Task: estimate the r2SCAN+rVV10 result for LiFeMoO4Cl [P21/m].
Answer: max. atomic spin moment ms 3.473 μ_B

Task: estimate the optB86b-vdW result for Ni₄PtCo₂Fe [Pmmm].
Answer: density of states within about 0.4 eV of the Fermi energy 1.155 states/eV per atom, spin polarisation of the electronic states near the Fermi level -56.06 % and max. atomic spin moment ms 2.701 μ_B

Task: estimate the PET-OMat-S (machine-learned potential) result for a neutral magnesium vacancy defect (Vac_Mg) (next to 4 Pd) in Sn₅Pd₂Mg₄ [P2/m] (33-atom cell, from the pure elements).
Answer: E_f 1.53 eV

Task: estimate the GGA-PBEsol result for Cd₆S₅Se [C222].
Answer: polycrystalline transverse sound velocity 1.853 km s⁻¹ and θD from elastic constants 212.0 K